| Formula | Space group | System | Functional | Result |
|---|---|---|---|---|
| KBaAs | P63/mmc | - | PET-OMat-S (machine-learned potential) | lowest zone-centre optic mode frequency (negative when imaginary) 57.96 cm^-1 |
| MgZnGe2O6 | C2/c | - | G0W0+BSE | n<sub>BSE</sub>(589 nm) 1.836 |
| Ge1 O8 Si2 Ti1 | Immm, no. 71 | (001) biaxial strain, ε = +1.6% | r2SCAN meta-GGA | calculated E<sub>gap</sub> 2.12 eV |
| Mg2 Pd3 Zn1 | P4/mmm, no. 123 | - | r2SCAN meta-GGA | phonon resistivity ρ<sub>ph</sub> perpendicular to c at room temperature 4.838 μΩ·cm; phonon-limited resistivity along the c axis at room temperature 3.279 μΩ·cm; total EPC strength λ 0.163; electronic mean free path at room temperature 32.62 nm |